{"formula": "GdBiSe3", "sg": "Pnma", "xc": "r2SCAN", "compression modulus [GPa]": 37}
{"formula": "TaFeSi", "sg": "Pnma", "xc": "r2SCAN+rVV10", "compression modulus [GPa]": 200}
{"formula": "LiTiIrAl", "sg": "#216", "xc": "r2SCAN", "compression modulus [GPa]": 153}
{"formula": "Gd₂OSe₂", "sg": "#62", "xc": "r2SCAN", "compression modulus [GPa]": 71}